Simulation summary

Q: What does binary-encounter-Bethe (BEB) theory on Hartree-Fock orbitals with an ωB97M-V threshold give for gaseous Cu(O2CH)2 (name: bis(formato)copper) (remark: not checked against measurements; its ionization threshold is unsure; Hartree-Fock's electronic state may differ from DFT's)?
A: The total cross section for ionization by electron impact at 12 eV is 0.140 Å², the total cross section for ionization by electron impact at 15 eV is 0.692 Å², the total cross section for ionization by electron impact at 20 eV is 2.28 Å², the total cross section for ionization by electron impact at 30 eV is 5.60 Å², the total cross section for ionization by electron impact at 50 eV is 9.15 Å² and the total cross section for ionization by electron impact at 70 eV is 10.6 Å².

Task: estimate the PBEsol on HSE06 geometries result for Au on Si's site in alpha-quartz SiO2 (P3221) (charge 0, spin 1/2, about C1 symmetry, nucleus: O with 1 Si at 1.65 Å and 1 Au at 1.89 Å, 3.69 Å from the atom with the most spin).
Answer: isotropic hyperfine interaction with the oxygen-17 nucleus -6.64 MHz, ¹⁷O dipolar hyperfine coupling T (A∥ = a$_{iso}$ + 2T) -43.3 MHz and spin density integrated over the atom's Voronoi cell 0.263 electrons

Task: estimate the ωB97M-V//ωB97X-D3(BJ) result for gaseous W(CO)2(NH3)⁺ (cation of: amminedicarbonyltungsten).
Answer: ground-state spin multiplicity (2S + 1) 4

Task: estimate the DD-r2SCAN result for the Vac$_{\mathrm{Ge}}$-Sb$_{\mathrm{Ge}}$ complex in diamond-cubic Ge (spin magnetic moments of 1 and 0 μB in charge states -2 and -3, respectively) (remark: less sure for a partly filled level; depends on the cell's size; such values missed their lab check).
Answer: lattice relaxation energy in charge state -2, starting from the relaxed structure of charge state -3 0.04 eV, Huang–Rhys S of the final charge state -2 after a vertical transition at the geometry of charge state -3 3.3, ħω_eff, charge state q = -2, along the -2/-3 configuration coordinate 12 meV, lattice relaxation energy in charge state -3, starting from the relaxed structure of charge state -2 0.05 eV, Huang–Rhys S of the final charge state -3 after a vertical transition at the geometry of charge state -2 3.5 and ħω_eff, charge state q = -3, along the -2/-3 configuration coordinate 13 meV

Q: What does r2SCAN+rVV10//rev-vdW-DF2 give for SiN(CH$_3$)$_2$* → N(CH$_3$)$_2$* + Si* on the Ni/Si-terminated NiSi(111) surface (remark: not checked against measurements)?
A: The reaction energy with each species adsorbed separately is -0.28 eV.

Task: estimate the r2SCAN result for interstitial N at the Σ9 (221)[1-10] symmetric tilt grain boundary in CsCl-type RuAl (1.25 solute atoms per nm²).
Answer: smallest distance between an nitrogen atom and any aluminum atom 1.93 Å, smallest distance between an nitrogen atom and any ruthenium atom 1.99 Å, Q$_{Bader}$ of solute N -1.59 e and extra boundary-normal displacement of the grains compared with the clean boundary (positive = expansion) 0.07 Å

Q: What does transition-state theory on rev-vdW-DF2//r2SCAN+rVV10 (no better than guessing on published processes) give for the initial uptake of PCl3 with no inhibitor on Si(100)-(2×1):Cl with one Cl per dimer atom versus amorphous SiO$_2$ with 4.1 OH nm⁻² (10 Pa precursor partial pressure) (remark: this method missed its lab check on sticking probabilities; first steps on ideal surfaces, not a film's selectivity; one patch of a glass that a learned potential made; the limits are for a further step that takes 1 s or no time; the slab has a lower form; this approach missed its lab check on selectivity)?
A: The lower limit of log₁₀[r$_{uptake}$(Cl-terminated Si)/r$_{uptake}$(SiO$_2$)] at 400 °C is -16.2, the lower limit of log₁₀[r$_{uptake}$(Cl-terminated Si)/r$_{uptake}$(SiO$_2$)] at 500 °C is -15.9, the lower limit of log₁₀[r$_{uptake}$(Cl-terminated Si)/r$_{uptake}$(SiO$_2$)] at 600 °C is -15.6, the upper bound of log₁₀ of the uptake rate on chlorine-terminated silicon relative to SiO$_2$ at 400 °C is -9.1, the upper bound of log₁₀ of the uptake rate on chlorine-terminated silicon relative to SiO$_2$ at 500 °C is -7.9 and the upper bound of log₁₀ of the uptake rate on chlorine-terminated silicon relative to SiO$_2$ at 600 °C is -7.0.

Task: estimate the one-shot HSE06 on r2SCAN+rVV10 orbitals and geometries result for a vacuum-separated ZrO$_2$ (110) slab containing 8 cation layers and constructed from the monoclinic structure (space group P21/c) (clean surface, 2×1 supercell) (remark: this method missed its lab check; the k-mesh can miss a band edge).
Answer: depth of the bulk valence band maximum below the average of the two surface vacuum levels 6.81 eV

Q: What does r2SCAN+rVV10 give for wz-GaN:Ca,Ti with 16.7% Ca and 16.7% Ti as percentages of all cation sites ((0001) epitaxial film, -2% biaxial strain, alloy modeled by one Ga$_{32}$Ca$_8$Ti$_8$N$_{48}$ SQS)?
A: The mean BEC of Ga perpendicular to c is 2.73 e, the mean Born dynamical charge of Ga along [0001] or [001] (c axis) is 2.84 e, the mean BEC of Ca perpendicular to c is 2.26 e, the mean Born dynamical charge of Ca along [0001] or [001] (c axis) is 2.34 e, the mean BEC of Ti perpendicular to c is 3.50 e and the mean Born dynamical charge of Ti along [0001] or [001] (c axis) is 3.67 e.

Q: What does r2SCAN give for an In atom (bonded to 7 O; to 6 O without the defect; 3.56 Å from the defect) at an O vacancy holding one H (charge -1; as H on metal; the missing O was bonded to 3 In and 1 Ga; nearest metals In at 1.8 Å, In at 2.4 Å, Ga at 2.6 Å, In at 3.5 Å and In at 3.6 Å) in amorphous In-Ga-Zn oxide (In:Ga:Zn = 2:1:1) (remark: not checked against measurements; a learned potential made the glass; it may ionize in a larger cell; metals trap two of the electrons, and in HSE06 such forms are almost never as stable as charge +1; includes a lasting rearrangement of the glass; without the cell's charged background, about 0.2 eV higher per unit of positive charge; with the core hole its sign may differ)?
A: The initial-state contribution to the In 1s binding energy shift from the average over In atoms in the defect-free film is -0.15 eV and the defect-induced initial-state shift in the In 1s binding energy of the same atom is -0.25 eV.

Task: estimate the B3LYP-D4/C-PCM result for the reaction in which the HF$_2$⁻ anion in water splits the Si–N bond of SiH-NH at one vertex of a Si$_4$(NH)$_6$ cage mimicking silicon nitride (all other vertices bearing H) (3 extra explicit H2O, [etchant] = 1 M, associative pathway) (remark: this method missed its lab check; ωB97M-V's Si-N barriers are far below those from measured etch rates).
Answer: free-energy increase ΔG at 25 °C between the two states identified by ωB97M-V as setting the barrier 24.8 kJ mol⁻¹

Task: estimate the binary-encounter-Bethe (BEB) theory on Hartree-Fock orbitals with an ωB97M-V threshold result for gaseous CH3C≡CH (name: propyne) (remark: not checked against measurements).
Answer: ⟨σ$_{ion}$ v⟩ for Maxwellian electrons at kT_e = 2 eV 2e-16 m³/s, ⟨σ$_{ion}$ v⟩ for Maxwellian electrons at kT_e = 3 eV 1.6e-15 m³/s, ⟨σ$_{ion}$ v⟩ for Maxwellian electrons at kT_e = 5 eV 9.8e-15 m³/s and ⟨σ$_{ion}$ v⟩ for Maxwellian electrons at kT_e = 10 eV 4.9e-14 m³/s

Task: estimate the r2SCAN+rVV10 result for SiH$_3$ adsorbed on single-layer MoS$_2$ without a substrate (molecularly adsorbed at 0.72 per nm²) (remark: the gap nearly closes, so it's sensitive to the cell and method).
Answer: shortest bond from adsorbate Si to surface S 2.19 Å and largest Si-H bond length change, adsorbed minus free molecule -0.006 Å

Q: What does HISS give for Si dangling bond with two Si and one O back bonds near the interface of Si(001) with a HfO$_2$/SiO$_2$ stack (0.5 Å into the Si from interface 4, the lower (001) face of Si against SiO2, total charge +1, reaction: Si-H → bare Si + H on a nearby anion) (remark: one path at one site in one model; the products have a lower arrangement; the same calculation in HSE06 missed its lab check)?
A: The energy of the final state relative to the neutral passivated site alone and a hole at the valence edge of Si is 1.97 eV.

Task: estimate the rev-vdW-DF2 result for solid Os(C7H8)(C6H8) (C7H8 has SMILES Cc1ccccc1, C6H8 has SMILES C1=CCCC=C1) (molecular crystal, space group P-1, 2 formula units per primitive cell, hypothetical packing copied from the Ru analogue) (remark: this method missed its lab check on differences between like compounds; melting and decomposition are ignored; this method overstates metal-organics' vapor pressures, on average over tenfold; this functional's sublimation energies depend on the pseudopotentials).
Answer: log10 vapour pressure (Pa) at 25 °C -0.9, log10 vapour pressure (Pa) at 50 °C 0.5, log10 vapour pressure (Pa) at 100 °C 2.6, log10 vapour pressure (Pa) at 150 °C 4.2 and sublimation temperature at 1 Torr vapor pressure 361 K

Q: What does LAK on r2SCAN geometries give for an O atom (neighbours Ga at 1.86 Å (which has 5 O), Ga at 1.88 Å (5 O), Zn at 1.89 Å (4 O); 2.9 Å from the defect) at an O vacancy holding one H (charge -1; as H on metal; the missing O was bonded to 1 In, 2 Ga and 1 Zn; nearest metals Zn at 1.8 Å, Ga at 2.2 Å, Ga at 2.4 Å, In at 2.5 Å and Ga at 2.9 Å) in amorphous InGaZnO4 (remark: such values missed their lab check; a learned potential made the glass; it may ionize in a larger cell; metals trap two of the electrons, and in HSE06 such forms are almost never as stable as charge +1; includes a lasting rearrangement of the glass)?
A: The nuclear quadrupole coupling constant C_Q of ¹⁷O is 3.70 MHz and the electric field gradient asymmetry parameter is 0.30.